Q: What does HSE06 on r2SCAN geometries give for an O atom (neighbours Ga at 1.86 Å (which has 4 O), Zn at 1.91 Å (4 O), Ga at 1.93 Å (5 O); 2.43 Å from the defect) at interstitial H (charge 0; as H on metal; nearest metals Zn at 1.8 Å, Zn at 2.4 Å, Ga at 2.4 Å, In at 2.5 Å and In at 2.9 Å) in a-InGaZnO4 (remark: a learned potential made the glass; this form is never the stable one in HSE06)?
A: The ¹⁷O Fermi contact term is -24.2 MHz, the principal value of A(¹⁷O) with the smallest magnitude is -8.4 MHz, the principal ¹⁷O hyperfine coupling constant of intermediate magnitude is -8.5 MHz and the ¹⁷O hyperfine principal value (largest in magnitude) is -55.7 MHz.

Task: estimate the rev-vdW-DF2//r2SCAN+rVV10 result for the reaction O-H* + SiMe3(NMe2) → O-SiMe3* + HNMe2 (SiMe3(NMe2) = (dimethylamino)trimethylsilane) on methyl-terminated amorphous SiO2 with residual OH (2.8 Si-CH3 and 1.4 OH per nm²), a model of SiOCH (slab cell with a surface area of 1.45 nm²) (remark: not checked against measurements; one patch of a glass that a learned potential made; the slab may have a lower form).
Answer: reaction energy with the products still adsorbed, referenced to the separated reactants -1.33 eV, energy of the separated products relative to the separated reactants -0.93 eV and byproduct desorption energy, E_des 0.40 eV